monoclinic HfO2 (space group P21/c), C on O's site next to S on O's site, charge -2, at a 4-fold site of O and a 3-fold site of O, C1 symmetry; HSE06 at r2SCAN's lattice; average C–Hf bond length over 4 bonds to the defect C 2.118 Å